Simulation summary

[r2SCAN] La2Au2Zn (P4/mbm): magnitude of e²qQ/h at the Au site = 293 MHz, highest zero-field quadrupole resonance frequency of the Au nuclei = 147 MHz
[r2SCAN] Al₃Au₂La₂ (C2/m, #12): magnitude of e²qQ/h at the Au site = 176 MHz, highest zero-field quadrupole resonance frequency of the Au nuclei = 88.0 MHz